{"formula": "bare W(110) substrate", "case": "ordered monolayer of the alkyne C14H26 (R-C≡CH → RCC* + ½ H2, R = dodecyl), 3.54 molecules per nm², 1 per cell", "xc": "rev-vdW-DF2", "remark": "not checked against measurements", "reaction energy per molecule (from the uncoated surface and the gas, negative if favourable) [eV]": -4.80, "reaction energy per area (from the uncoated surface and the gas, negative if favourable) [eV/nm²]": -17.0, "work function of the uncoated surface [eV]": 5.07}